DFT results

cubic VFe2Al [Fm-3m, No. 225], +2% biaxial strain in (110), no Poisson relaxation | PBE | E_strained − E_unstrained: 14.25 meV/atom | ⟨σ_∥⟩ (tension positive): 9.482 GPa
monoclinic ordered Ge0.5Si0.5O2 [C2, No. 5], [001] axis strained uniaxially by -1.5% | PET-OMat-S (machine-learned potential) | E_strained − E_unstrained: 0.884 meV/atom | stress along the uniaxial loading direction (positive for tension): -1.136 GPa
orthorhombic Ti2TaWAl8 [Imm2, No. 44], [100] axis strained uniaxially by +0.75% | PET-OMat-S (machine-learned potential) | E_strained − E_unstrained: 0.312 meV/atom | stress along the uniaxial loading direction (positive for tension): 0.835 GPa
orthorhombic Ba3Ti2SnO9 [Cmmm, No. 65], +1.12% shear deformation between [010] and [100] | r²SCAN | E_strained − E_unstrained: 0.549 meV/atom | shear stress: 1.117 GPa